DFT results

Task: estimate the r²SCAN+rVV10 + harmonic transition-state theory on rescaled r²SCAN geometries and vibrations result for O migration by the interstitial mechanism in Ta2C (P-3m1) (in the fastest direction, within the (001) plane, under 1 bar each of H2O and H2, as if the solution stayed dilute and no compound formed) (remark: not checked against measurements; one saddle of the network is mostly a move of host atoms, with an assumed prefactor; beyond the dilute limit, so only a formal value).
Answer: log10 permeability in atoms/(m·s) at 100 °C -3.9, log10 permeability in atoms/(m·s) at 400 °C 6.8 and log10 permeability in atoms/(m·s) at 800 °C 11.9

Task: estimate the r²SCAN on r²SCAN+rVV10 geometries result for an O atom (bonded to C and Hf; O-C 1.43 Å, O-Hf 1.97 Å; one of 2 alike) of intact adsorbed Hf(OtBu)4 on amorphous Al2O3 with 7.2 OH per nm² (coverage 0.45 per nm²) (remark: one small patch, and a learned potential made the glass; the surface is metastable, as it has a lower form; partly dissociated, with a bond stretched by over 18%; a bond of the surface opens).
Answer: ground-state Bader charge of O -1.21 e, final-state partial charge on O from Bader analysis, including the charge of the core hole -0.71 e, increase in the adsorbate's Bader electron population with the core hole (an overestimate of the charge transfer) 0.09 and max–min spread in initial-state O 1s chemical shifts among like atoms 0.06 eV